[optB86b-vdW on r²SCAN geometries] silver (space group No. 225), K diffusion by exchange with a vacancy, replacing silver, with a silver-site vacancy as its partner (remark: the same calculation in r2SCAN missed its lab check on differences between solutes): activation energy of diffusion with equilibrium vacancies = 1.20 eV, activation energy of diffusion at a fixed vacancy concentration = 0.26 eV
[r²SCAN+rVV10//rev-vdW-DF2] loss of one H atom from adsorbed CH2NH to the surface, forming CH2N* and H*, on Al-terminated NiAl(100) (remark: not checked against measurements): reaction energy (each species adsorbed separately) = 0.47 eV